DFT results

Compound, Symmetry, Case, Method, Remark, Result
scheelite-type BaMoO4, I41/a, "Au substituting for Mo, 1 in 4", PBEsol+U, -, total magnetic moment per cell 3 Bohr magnetons; largest single-site spin moment (m_max) 0.612 Bohr magnetons
Mo₄Cr₃(100) surface, I4/mmm, 4.5 Å slab, PET-OMat-S (machine-learned potential), -, surface energy per unit area 3.04 J/m^2
Ba₄Cd₂As₃P, Cm, -, PET-OMat-S (machine-learned potential), -, incompressibility 37 GPa
MgLaPd₄In₂(11-20) surface, R-3m, 11.3 Å slab, HSE06, doubtful: it includes the strain energy of another functional's geometry, surface energy per unit area 1.04 J/m^2
BaAgSn, P4/nmm, -, r²SCAN, -, lattice parameter a 4.948 angstrom; unit cell dimension c 7.786 angstrom; ρ 6.341 g/cm^3; mean nearest-neighbour distance 3.089 angstrom; shortest interatomic distance 2.893 angstrom
Mg₄TiPt₅(110) surface, P4/mmm, 8.3 Å slab, HSE06, -, "near-Fermi-level density of states (DOS, window half-width ≈ 0.2 eV) 0.334 states/eV per atom"
Ca₂MgS₃, P-3m1, -, MS0, -, theoretical electronic band gap 3.28 eV
AuGaTe₂, Ibam, "two-dimensional crystal, 1 monolayer", r²SCAN+D3(BJ), -, cleaving energy 0.39 J/m^2
Zr₂Ti₂VN₅, R-3m, "hafnium-on-zirconium substitution, substituted fraction x = 1/8", OFR2, "doubtful: the cells may differ in a second way, such as a distortion that only some of them made, so their differences needn't come from the stated change", "near-Fermi-level density of states (DOS, window half-width ≈ 0.4 eV) 0.456 states/eV per atom"
TaNbAsP, Cm, -, r²SCAN, -, formation energy from the elements -0.88 eV/atom
TaWMo₃N₅, P3m1, "hafnium-on-tungsten substitution, substituted fraction x = 1/4", HSE06, doubtful: the cell isn't fully relaxed, substitutional energy -3.84 eV
Pd₄SeS₃, P-1, -, PBEsol, -, volume 17.5 A^3/atom
Sc₆PtSn₂, P31m, "gallium-on-tin substitution, substituted fraction x = 1/12", r²SCAN, -, "near-Fermi-level density of states (DOS, window half-width ≈ 0.4 eV) 1.121 states/eV per atom"
Co₂PdNi₂, -, "(10-11)-oriented slab, about 9 Å thick, orientation given in the ordered crystal's axes, with platinum in place of the outermost palladium", PBEsol, -, magnetic moment 1.01 Bohr magnetons per atom
Mg₃CdZn₂Se₆, Cm, "neutral vacant magnesium site (site 1 of 3), 36-atom simulation cell", LDA, "doubtful: the moment doesn't fit the electron count, so bands are partly filled on this k-mesh", total magnetic moment per cell 1.22 Bohr magnetons; largest single-site spin moment (m_max) 0.164 Bohr magnetons
CuAl₃, I4/mmm, -, HSE06, -, "near-Fermi-level density of states (DOS, window half-width ≈ 0.4 eV) 0.319 states/eV per atom"